Calculated properties

GGA-PBEsol predicts that Ca4Pd3AuAl4Ge4 in R3m, no. 160 has a volume of 20.7 Å³ per atom.

r²SCAN predicts that TiVInC in P63mc has a volume of 14.1 Å³ per atom.

GGA-PBEsol predicts that KReF6 in R-3m has a volume of 15.5 Å³ per atom.

HISS gives Ag3Hg2In3Te6Se2 in P1, no. 1 a volume of 32.4 Å³ per atom.

MACE-MPA-0 (machine-learned potential) gives lithium borocarbide in P63/mmc, no. 194 a volume of 7.7 Å³ per atom.

MACE-MPA-0 (machine-learned potential) predicts that Ti4MoIr3 in Fmmm, no. 69 has a volume of 15.0 Å³ per atom.

HSE gives MgCd4S3Se2 in R3m, no. 160 a volume of 26.3 Å³ per atom.

PET-OMat-S (machine-learned potential) predicts that LaPuBr6 in P-3, no. 147 has a volume of 31.3 Å³ per atom.

r²SCAN+SOC gives CsNa2F3 in Immm a volume of 17.3 Å³ per atom.

r²SCAN predicts that CrIr3 in Pm-3m, no. 221 has a volume of 13.8 Å³ per atom.

GGA-PBEsol predicts that Cu2SiSeTe2 in Cmc21, no. 36 has a volume of 23.6 Å³ per atom.

MACE-MPA-0+D3(BJ) (machine-learned potential) gives CdPb3Ta4O14 in R-3m a volume of 13.8 Å³ per atom.

GGA-PBEsol gives ordered Ta0.75Nb0.25Rh3 in Im-3m, no. 229 a volume of 14.2 Å³ per atom.

r²SCAN+SOC gives Sc3AsTe in P21/m, no. 11 a volume of 22.7 Å³ per atom.

r²SCAN+D3(BJ) gives PdAu5Cu4 in Cmmm a volume of 14.6 Å³ per atom.

GGA-PBEsol predicts that Fe2PtNi4 in Cm, no. 8 has a volume of 11.4 Å³ per atom.